First-principles data

Crystal, System, Functional, Minimum W-Ru internuclear distance [Å], W solute Bader net charge [e], "Segregation-induced normal expansion of the grain boundary, relative to the undecorated boundary [Å]"
W at the (11-24)[1-100] symmetric tilt grain boundary in hcp Ru, "substituting for Ru, 1.55 solute atoms per nm²", r²SCAN, 2.61, 0.90, 0.01